DFT results

Formula & Symmetry & System & Functional & Remark & ω_max(Γ) [cm^-1] \\
\hline
TaNbInSi & P-3m1 & - & MACE-MPA-0 (machine-learned potential) & without LO-TO splitting & 387 \\
Mg3Nb2O8 & C2/m & - & PBEsol & without LO-TO splitting & 844 \\
ZrTiCo2 & Fm-3m & - & PBEsol & without LO-TO splitting & 245 \\
CuMn2NbO6 & R3 & - & PBEsol & without LO-TO splitting & 664 \\
PtNi7B4 & Cmm2 & - & PET-OMat-S (machine-learned potential) & without LO-TO splitting & 533 \\
Ag6Co & R-3 & - & PBEsol & without LO-TO splitting & 182 \\
Cd7Se6Te & R3m & - & Stillinger-Weber (force field) & without LO-TO splitting & 256 \\
Nb10Sn7 & P-31m & - & PBEsol & without LO-TO splitting & 263 \\
IrAgPtNiAl4 & Pmmm & - & PET-OMat-S (machine-learned potential) & without LO-TO splitting & 385 \\
MgSn2S2Se & I4mm & - & PET-OMAD-S (machine-learned potential) & without LO-TO splitting & 303 \\
NaNi2Ga & P63/mmc & - & HISS & without LO-TO splitting & 278 \\
CeFe3B2 & P6/mmm & - & PET-OMat-S (machine-learned potential) & without LO-TO splitting & 612 \\
Sc3Ag2Cu & P-3m1 & - & PBEsol & without LO-TO splitting & 222 \\
Tl3AsTe3 & R3m & - & PET-OMAD-S (machine-learned potential) & without LO-TO splitting & 184 \\
HfCr3Al2C2 & P3m1 & - & HSE06 & without LO-TO splitting & 710 \\
RhPt3 & Pm-3m & (001) in-plane biaxial strain of +2.4%, no out-of-plane cell relaxation & PBEsol & without LO-TO splitting & 187 \\
CHN & I4mm & at 4 gigapascals & r²SCAN+D3(BJ) & without LO-TO splitting & 3174 \\
Y2Co8SiGe & Immm & - & PET-OMat-S (machine-learned potential) & without LO-TO splitting & 362 \\
Pb4Zn2Se5Te & P-3m1 & - & PET-OMat-S (machine-learned potential) & without LO-TO splitting & 150 \\
Se7O6F30 & R-3 & - & rVV10 & without LO-TO splitting & 690 \\
Ca2TaPt4Si3 & P-4m2 & - & HSE06 & without LO-TO splitting & 370 \\
Sc5Ir4Pd & P4/mmm & - & MACE-MPA-0 (machine-learned potential) & without LO-TO splitting & 301 \\
LiScO2 & R-3m & - & SevenNet-l3i5+D3(BJ) (machine-learned potential) & without LO-TO splitting & 852 \\
GdSc2ZnN & P4/mmm & - & r2SCAN & without LO-TO splitting & 437 \\
Co2NiIn & P4/mmm & - & HSEsol & without LO-TO splitting & 255 \\
Fe6CoNi & P-6m2 & - & MACE-MPA-0 (machine-learned potential) & without LO-TO splitting & 214 \\
NaRuO3 & P21/m & - & SevenNet-0 (machine-learned potential) & without LO-TO splitting & 819 \\
BaSiOSe2 & P212121 & - & PBEsol & without LO-TO splitting & 925 \\
Hf2MoPt & P4/mmm & - & PBEsol & without LO-TO splitting & 198 \\
SrNbAsO2 & P4/mmm & - & MACE-MPA-0 (machine-learned potential) & without LO-TO splitting & 313 \\
CoNi5 & Cmmm & - & MACE-MPA-0 (machine-learned potential) & without LO-TO splitting & 263 \\
Ni7Ge2Si2 & P3m1 & - & MACE-MPA-0 (machine-learned potential) & without LO-TO splitting & 359 \\